Simulation summary

We ran rev-vdW-DF2 on Ru(cyclo[C(C(CH3)2)CHCHC(CH3)CHCH])(chd) adsorbed on Ru(0001) (chd: 1,3-cyclohexadiene) (remark: this method missed its lab check; a bond is so stretched that an adsorbate may be little more than its pieces; some starts fell apart, so it may be short-lived) and found that its formation energy, ΔE_form, using solid Ru, CH₄ gas and H₂ gas as references is 12.37 eV.
When COOH adsorbed on Mo(111) is calculated with rev-vdW-DF2 (remark: this method missed its lab check), the E_f [H₂O(g)/CH₄(g)/H₂(g) reference] is 0.48 eV.
When N on O's site in amorphous In-Ga-Zn oxide (In:Ga:Zn = 3:2:1) (at an O site originally bonded to Ga at 1.87 Å, Zn at 2.04 Å, Zn at 2.09 Å, In at 2.10 Å, Fermi level at the conduction band minimum, against ½N2 and ½O2) is calculated with HISS (remark: a learned potential made the glass; not checked against measurements, and a related check on crystals missed; one site in one model), the E_f (q = -1) is 3.70 eV.
We ran optB88-vdW//rev-vdW-DF2 on adsorbed CH₃CH(CH₃)NCH on Ni/Si-terminated NiSi(111) (remark: the same calculation in rev-vdW-DF2 missed its lab check) and found that its E_f [CH₄(g)/NH₃(g)/H₂(g) reference] is 2.30 eV.
We ran HSE06 on one N atom replacing one O atom in amorphous In-Ga-Zn oxide (In:Ga:Zn atomic ratio 1:2:1) (at an O site originally bonded to Ga at 1.85 Å, Ga at 1.86 Å, In at 2.22 Å, Fermi level at the conduction band minimum, against ½N2 and ½O2) (remark: a learned potential made the glass; not checked against measurements, and a related check on crystals missed; a single hole may be bound too weakly; one site in one model) and found that its E_f (q = 0) is 4.60 eV.
When interstitial H near the Si(001)/Si₃N₄ interface (0.3 Å into the Si from interface 2, bonded to 1 N at charge +1, bonded to 1 N at charge -1, Fermi level at the VBM of Si, against H2 molecules) is calculated with HISS (remark: one site in one model; not checked against measurements), the E_f (q = +1) is -0.59 eV.
We ran r2SCAN on one N atom replacing one O atom in a-InGaZnO₄ (mean over sites, Fermi level at the conduction band minimum, against ½N2 and ½O2) (remark: a learned potential made the glass; not checked against measurements, and a related check on crystals missed; a single hole may be bound too weakly) and found that its E_f (q = 0) is 4.62 eV.
We ran r2SCAN on interstitial Cl in amorphous In-Ga oxide (In:Ga = 3:1) (at a site where it rests at charge -1 as a chloride ion, with Cl bonded to In at 2.43 Å, In at 2.67 Å, In at 2.69 Å, Fermi level at the conduction band minimum, against ½Cl2) (remark: a learned potential made the glass; not checked against measurements; one site in one model; includes a lasting rearrangement of the glass) and found that its E_f (q = -1) is 0.17 eV.
We ran r2SCAN on a Si vacancy near the interface of Si4O5N2 on Si(001) (0.6 Å into the Si from interface 2, at a site bonded to 2 O + 2 Si, Fermi level at the VBM of Si, against Si) (remark: one site in one model; includes a wider rearrangement of the stack; the carrier is trapped on other atoms nearby; a charge may be bound only by the small cell; not checked against measurements) and found that its E_f (q = +1) is 3.67 eV.
When CH₂CH adsorbed on Ir(111) with a precoverage of 3.9 CH₃C nm⁻² (1.03 nm² cell) is calculated with optB88-vdW//rev-vdW-DF2 (remark: the same calculation in rev-vdW-DF2 missed its lab check on clean surfaces), the formation energy relative to CH₄(g) and H₂(g) is 1.58 eV.
We ran rev-vdW-DF2 on Ta(HCl)(NH₂)Cl₃ adsorbed on (101̄1)-oriented ε-TaN terminated by nitrogen atoms (remark: this method missed its lab check) and found that its formation energy (reference phases: Ta(s), HCl(g), NH₃(g), H₂(g)) is -7.28 eV.
When an interfacial O vacancy in the SiO₂/Si(001) model 2 (5.2 Å into the amorphous SiO2 from interface 1, at a site bonded to 2 Si, Fermi level at the VBM of Si, against O2 molecules) is calculated with r2SCAN (remark: one site in one model; not checked against measurements), the E_f (q = +2) is 7.67 eV, the E_f (q = +1) is 7.85 eV and the E_f (q = 0) is 5.92 eV.
We ran optB88-vdW//rev-vdW-DF2 on CH₃CC on the Si-terminated (110) surface of Mo₅Si₃ (remark: the same calculation in rev-vdW-DF2 missed its lab check) and found that its formation energy relative to CH₄(g) and H₂(g) is 3.03 eV.
We ran RPBE//rev-vdW-DF2 on Ta(C₂H₄)(CH₃)₃Cl on the Al-terminated (110) surface of Al₃Ta (remark: the same calculation in rev-vdW-DF2 missed its lab check) and found that its formation energy (reference phases: Ta(s), CH₄(g), HCl(g), H₂(g)) is 4.53 eV.
When N on O's site in amorphous In-Ga-Zn oxide (In:Ga:Zn = 4:1:1) (at an O site originally bonded to Ga at 1.82 Å, In at 2.11 Å, In at 2.17 Å, Fermi level at the conduction band minimum, against ½N2 and ½O2) is calculated with HISS (remark: a learned potential made the glass; not checked against measurements, and a related check on crystals missed; one site in one model), the E_f (q = +1) is 6.34 eV and the E_f (q = -1) is 4.35 eV.
When cyclo[CH₂CH₂CHCHCH] on the Si termination of IrSi(011) (axis setting b < a < c) is calculated with rev-vdW-DF2 (remark: this method missed its lab check), the formation energy relative to CH₄(g) and H₂(g) is 3.68 eV.
We ran r2SCAN on O interstitial in amorphous In-Ga-Zn-O (In:Ga:Zn = 1:1:2) (at a site where it rests at charge 0 as a peroxide ion, with O bonded to Ga at 1.90 Å, In at 2.47 Å, and O bonded to Ga at 1.89 Å, Zn at 2.03 Å, Fermi level at the conduction band minimum, against ½O2) (remark: a learned potential made the glass; not checked against measurements, and a related check on crystals missed; one site in one model; includes a lasting rearrangement of the glass) and found that its E_f (q = -2) is -0.41 eV.
We ran RPBE//rev-vdW-DF2 on MoO₂(NH₂)Cl adsorbed on the Mo/N-terminated (001) surface of β-Mo₂N (remark: the same calculation in rev-vdW-DF2 missed its lab check) and found that its reaction energy of formation from solid molybdenum and the gases HCl, NH₃, H₂O and H₂ is -3.81 eV.
When F_i defect in amorphous In-Zn oxide, cation ratio In:Zn = 1:2 (at a site where it rests at charge -1 as a fluoride ion, with F bonded to Zn at 2.03 Å, In at 2.33 Å, In at 2.36 Å, Fermi level at the conduction band minimum, against ½F2) is calculated with r2SCAN (remark: a learned potential made the glass; not checked against measurements; one site in one model), the E_f (q = -1) is -2.85 eV.
We ran r²SCAN+rVV10//rev-vdW-DF2 on adsorbed CH₃NH on Al/Ir-terminated IrAl(110) (remark: the same calculation in rev-vdW-DF2 missed its lab check) and found that its E_f [CH₄(g)/NH₃(g)/H₂(g) reference] is 0.42 eV.
We ran RPBE//rev-vdW-DF2 on CNH adsorbed on the TiSi₂ (131) facet terminated by silicon and titanium (C54 structure, a axis shortest, c axis longest) (remark: the same calculation in rev-vdW-DF2 missed its lab check) and found that its E_f [CH₄(g)/NH₃(g)/H₂(g) reference] is 2.02 eV.
When cyclo[CCCHCHCH] adsorbed on Si-terminated CoSi2(111) is calculated with r²SCAN+rVV10//rev-vdW-DF2 (remark: the same calculation in rev-vdW-DF2 missed its lab check), the formation energy relative to CH₄(g) and H₂(g) is 6.77 eV.
We ran r²SCAN+rVV10//rev-vdW-DF2 on SiFN(CH₃)₂ on Si-terminated tetragonal WSi₂(112) (remark: the same calculation in rev-vdW-DF2 missed its lab check) and found that its formation energy, gas references CH₄, NH₃, SiH₄, HF and H₂ is -0.70 eV.
When AlO adsorbed on Al-terminated RuAl(100) is calculated with r²SCAN+rVV10//rev-vdW-DF2 (remark: the same calculation in rev-vdW-DF2 missed its lab check), the formation energy, ΔE_form, using solid Al, H₂O gas and H₂ gas as references is -0.87 eV.
When an O vacancy in amorphous In-Zn oxide (In:Zn = 2:1) (mean over 5 sites with 4 In around the O site, Fermi level at the conduction band minimum, against ½O2) is calculated with HSE06 (remark: a learned potential made the glass; not checked against measurements), the E_f (q = +2) is 1.91 eV.
When cyclic CCH₂CH₂CH(O)CHCH₂CH₂CH adsorbed on the Rh(111) surface is calculated with rev-vdW-DF2 (remark: this method missed its lab check), the E_f [H₂O(g)/CH₄(g)/H₂(g) reference] is 7.00 eV.
When Ti(CH3)2Cp adsorbed on Si-terminated TiSi(210) (axes b < c < a) is calculated with r²SCAN+rVV10//rev-vdW-DF2 (remark: the same calculation in rev-vdW-DF2 missed its lab check), the formation energy, ΔE_form, using solid Ti, CH₄ gas and H₂ gas as references is 5.14 eV.
When O_i defect in amorphous In-Zn oxide, cation ratio In:Zn = 1:3 (at a site where it rests at charge 0 as a peroxide ion, with O bonded to Zn at 2.08 Å, In at 2.27 Å, and O bonded to Zn at 2.02 Å, Zn at 2.02 Å, Zn at 2.05 Å, Fermi level at the conduction band minimum, against ½O2) is calculated with r2SCAN (remark: a learned potential made the glass; not checked against measurements, and a related check on crystals missed; one site in one model), the E_f (q = 0) is 0.78 eV.
When OH adsorbed on the Ni(111) surface is calculated with optB88-vdW//rev-vdW-DF2 (remark: the same calculation in rev-vdW-DF2 missed its lab check), the formation energy relative to H₂O(g) and H₂(g) is -0.42 eV.
When self-trapped holes (a peroxide at charge +2) in amorphous In-Ga oxide (In:Ga = 1:2) (on atoms within a few Å of an O site at the top of the valence band, originally bonded to Ga at 1.85 Å, Ga at 1.89 Å, Ga at 1.92 Å, Fermi level at the conduction band minimum, against the perfect film) is calculated with r2SCAN (remark: a learned potential made the glass; not checked against measurements, and a related check on crystals missed; one site in one model), the E_f (q = +2) is 3.15 eV.
We ran RPBE//rev-vdW-DF2 on CHCHCHCHCH adsorbed on the W(110) surface (remark: the same calculation in rev-vdW-DF2 missed its lab check) and found that its formation energy relative to CH₄(g) and H₂(g) is 4.72 eV.
When AlClI₃ on the Al-terminated (110) surface of Al₃Ti is calculated with rev-vdW-DF2 (remark: this method missed its lab check; a bond is so stretched that an adsorbate may be little more than its pieces), the formation energy (reference phases: Al(s), HCl(g), HI(g), H₂(g)) is -5.97 eV.